Simulation summary

Q: What does PET-MAD-S 1.6 (machine-learned potential) give for In3NPAs (space group P3m1)?
A: The Hill shear modulus is 30.60 GPa, the E_Hill is 80.80 GPa, the elastic modulus C11 is 118.7 GPa, the elastic modulus C12 is 51.54 GPa, the elastic modulus C13 is 46.66 GPa and the elastic modulus C33 is 148.8 GPa.

Q: What does SevenNet-0 (machine-learned potential) give for NaMgPt4 (space group P-6, no. 174)?
A: The Hill shear modulus is 30.59 GPa, the E_Hill is 85.41 GPa, the elastic modulus C11 is 189.8 GPa, the elastic modulus C12 is 122.7 GPa, the elastic modulus C13 is 100.9 GPa and the elastic modulus C33 is 206.2 GPa.

Task: estimate the PET-OMAD-S (machine-learned potential) result for Sr4IBr7 (space group Cm).
Answer: Hill shear modulus 5.57 GPa, E_Hill 14.70 GPa, Hill-averaged Poisson ratio 0.320, v_L (polycrystal) 2.348 km/s, speed of sound (shear waves, polycrystal) 1.208 km/s and Θ_D (elastic) 120.2 K

Q: What does Stillinger-Weber (force field) give for Cd3Hg3S5Se (space group P3m1, no. 156)?
A: The Hill shear modulus is 30.35 GPa, the E_Hill is 78.42 GPa, the elastic modulus C11 is 106.2 GPa, the elastic modulus C12 is 43.25 GPa, the elastic modulus C13 is 39.14 GPa and the elastic modulus C33 is 110.1 GPa.

Q: What does PET-MAD-S 1.6 (machine-learned potential) give for Hf5C2N3 (space group R-3m, no. 166)?
A: The Hill shear modulus is 154.4 GPa, the E_Hill is 375.1 GPa, the elastic modulus C11 is 418.9 GPa, the elastic modulus C12 is 108.2 GPa, the elastic modulus C13 is 134.3 GPa and the elastic modulus C33 is 382.2 GPa.

Q: What does RPBE+D3 give for 3C-GaP?
A: The Hill shear modulus is 49.16 GPa, the E_Hill is 122.8 GPa, the elastic modulus C11 is 126.0 GPa, the elastic modulus C12 is 59.17 GPa and the elastic modulus C44 is 63.66 GPa.
As measured, it has a shear modulus of 56.5 GPa, a Young's modulus of 140 GPa, a C11 of 141.2 GPa (single crystal, 300 K), a C12 of 62.53 GPa (zincblende, single crystal, 300 K, n-type, 1-8e16 cm-3) and a C44 of 70.3 GPa (cubic).

Task: estimate the DFT-PBEsol result for CuInSn2P4 (space group I-4, no. 82).
Answer: Hill shear modulus 37.73 GPa, E_Hill 96.82 GPa, elastic modulus C11 106.8 GPa, elastic modulus C12 58.39 GPa and elastic modulus C13 57.77 GPa

Q: What does MACE-MPA-0+D3(BJ) (machine-learned potential) give for ordered Zr0.5Ti0.5SSe (space group P3m1, no. 156)?
A: The Hill shear modulus is 20.19 GPa, the E_Hill is 52.55 GPa, the elastic modulus C11 is 129.8 GPa, the elastic modulus C12 is 31.10 GPa, the elastic modulus C13 is 15.42 GPa and the elastic modulus C33 is 53.98 GPa.

Task: estimate the PBE+D3(BJ) result for ordered GaSe0.75S0.25 (space group P3m1, no. 156).
Answer: Hill shear modulus 19.96 GPa, E_Hill 49.55 GPa, elastic modulus C11 96.01 GPa, elastic modulus C12 26.30 GPa and elastic modulus C13 10.88 GPa

Q: What does PET-OMat-S (machine-learned potential) give for ZrSiC2 (space group P63mc, no. 186)?
A: The Hill shear modulus is 55.27 GPa, the E_Hill is 148.9 GPa, the elastic modulus C11 is 261.7 GPa, the elastic modulus C12 is 98.91 GPa, the elastic modulus C13 is 123.2 GPa and the elastic modulus C33 is 242.3 GPa.

Task: estimate the SevenNet-l3i5 (machine-learned potential) result for ordered MnP0.5As0.5 (space group P-6m2, no. 187).
Answer: Hill shear modulus 48.45 GPa, E_Hill 125.8 GPa, elastic modulus C11 147.8 GPa, elastic modulus C12 86.04 GPa, elastic modulus C13 81.81 GPa and elastic modulus C33 140.6 GPa

Q: What does PET-OMAD-S (machine-learned potential) give for Al3PAsSb (space group P3m1, no. 156)?
A: The Hill shear modulus is 32.69 GPa, the E_Hill is 83.71 GPa, the elastic modulus C11 is 108.8 GPa, the elastic modulus C12 is 41.97 GPa, the elastic modulus C13 is 34.97 GPa and the elastic modulus C33 is 130.8 GPa.

Task: estimate the PET-OMAD-S (machine-learned potential) result for ordered In0.5Ga0.5As0.5Sb0.5 (space group Pmm2, no. 25).
Answer: Hill shear modulus 24.70 GPa, E_Hill 63.60 GPa, Hill-averaged Poisson ratio 0.287, hardness (Vickers, empirical estimate) 3.730 GPa, v_L (polycrystal) 3.852 km/s and speed of sound (shear waves, polycrystal) 2.104 km/s

Task: estimate the PET-OMAD-S (machine-learned potential) result for SnSi11 (space group Cm).
Answer: Hill shear modulus 44.12 GPa, E_Hill 112.1 GPa, Hill-averaged Poisson ratio 0.271, hardness (Vickers, empirical estimate) 6.662 GPa, v_L (polycrystal) 7.063 km/s and speed of sound (shear waves, polycrystal) 3.959 km/s

Q: What does SevenNet-l3i5 (machine-learned potential) give for ordered MoS1.75Se0.25 (space group R3m, no. 160)?
A: The Hill shear modulus is 9.44 GPa, the E_Hill is 27.04 GPa, the elastic modulus C11 is 81.84 GPa, the elastic modulus C12 is 60.48 GPa, the elastic modulus C13 is 60.25 GPa and the elastic modulus C33 is 79.37 GPa.

Q: What does DFT-PBEsol give for skutterudite RhSb3?
A: The Hill shear modulus is 56.46 GPa, the E_Hill is 142.6 GPa, the elastic modulus C11 is 193.5 GPa, the elastic modulus C12 is 53.69 GPa, the elastic modulus C44 is 48.92 GPa and the Hill-averaged Poisson ratio is 0.263.

Q: What does MACE-MPA-0 (machine-learned potential) give for 2H delafossite CuGaO2?
A: The Hill shear modulus is 50.70 GPa, the E_Hill is 134.7 GPa, the elastic modulus C11 is 190.6 GPa, the elastic modulus C12 is 69.20 GPa, the elastic modulus C13 is 82.58 GPa and the elastic modulus C33 is 394.6 GPa.

Q: What does DFT-PBEsol give for NaZnAs (space group P4/nmm, no. 129)?
A: The Hill shear modulus is 23.58 GPa, the E_Hill is 59.75 GPa, the elastic modulus C11 is 101.4 GPa, the elastic modulus C12 is 15.63 GPa and the elastic modulus C13 is 21.72 GPa.

Q: What does GFN1-xTB (tight binding) give for ZrSe2 (space group P21/c)?
A: The Hill shear modulus is 26.25 GPa, the E_Hill is 66.10 GPa, the Hill-averaged Poisson ratio is 0.259, the v_L (polycrystal) is 3.690 km/s and the speed of sound (shear waves, polycrystal) is 2.104 km/s.

Task: estimate the DFT (LDA) result for BN (space group Fm-3m, no. 225).
Answer: Hill shear modulus 358.5 GPa, E_Hill 835.5 GPa, E − E(P-6m2) 1644 meV/atom and Hill-averaged Poisson ratio 0.165
Measurements on BN (cubic (c-BN), F-43m) find a shear modulus of 405 GPa. Measurements on BN (cubic, F-43m) find a Poisson's ratio of 0.12 (polycrystal, 298 K). Measurements on BN (phase not stated) find a Young's modulus of 33.8 GPa (ceramic, 298 K, perpendicular to grain).

Task: estimate the EAM (force field) result for Fe7Co (space group C2/m, no. 12).
Answer: Hill shear modulus 78.15 GPa, E_Hill 204.1 GPa, Hill-averaged Poisson ratio 0.306, v_L (polycrystal) 5.902 km/s, speed of sound (shear waves, polycrystal) 3.122 km/s and Θ_D (elastic) 458.4 K

Task: estimate the MACE-MPA-0 (machine-learned potential) result for GdTlSeTe (space group R3m, no. 160).
Answer: Hill shear modulus 17.93 GPa, E_Hill 44.81 GPa, elastic modulus C11 56.84 GPa, elastic modulus C12 13.05 GPa, elastic modulus C13 19.61 GPa and elastic modulus C33 50.00 GPa

Q: What does MACE-MPA-0 (machine-learned potential) give for ordered Mg0.25Hg0.75S (space group Pm, no. 6)?
A: The Hill shear modulus is 14.96 GPa and the E_Hill is 40.76 GPa.

Q: What does MACE-MPA-0 (machine-learned potential) give for Sc3BiO6 (space group R3)?
A: The Hill shear modulus is 64.00 GPa, the E_Hill is 167.5 GPa, the elastic modulus C11 is 248.6 GPa, the elastic modulus C12 is 124.3 GPa, the elastic modulus C13 is 92.12 GPa and the elastic modulus C33 is 208.1 GPa.